{"compound": "amorphous InGaZnO4 of low density (5.53 g/cm³)", "system": "O atom (bonded to 1 In and 3 Zn; to 2 In and 2 Zn without the defect; 2.86 Å from the defect) at an O vacancy holding one H (charge -1; as H on metal; the missing O was bonded to 3 In and 1 Ga; nearest metals Ga at 2.0 Å, In at 2.2 Å, In at 2.3 Å, In at 2.7 Å and In at 3.0 Å)", "method": "LAK on r²SCAN geometries", "remark": "such values missed their lab check; a learned potential made the glass; metals trap two of the electrons, and in HSE06 such forms are almost never as stable as charge +1", "¹⁷O quadrupole coupling C_Q (eQV_zz/h) [MHz]": 3.22}